Simulation summary

PBE hop and exchange barriers with kinetic Monte Carlo predicts that Pd deposited on Pd(100) at 345 K at a rate of 0.001 ML/s has an atoms swapped into the seed of 0.0 %.
PBE hop and exchange barriers with kinetic Monte Carlo gives Cu on the Pd(100) seed (−2% strain, 0.001 ML/s deposition at 290 K) an atoms swapped into the seed of 0.0 %.